Formula & Symmetry & System & Theory & Result \\
\hline
monoclinic barium carbide & C2/c & (10-1) slab, outermost layer C, subsurface Ba, from the bulk band edges & DFT-r2SCAN & ionisation energy 4.67 eV \\
sulvanite Cu3VS4 & P-43m & Si on V's site & r2SCAN with HSE06 band edges & number of unpaired electrons in the 0 charge state 1; number of unpaired electrons in the -1 charge state 0.00 \\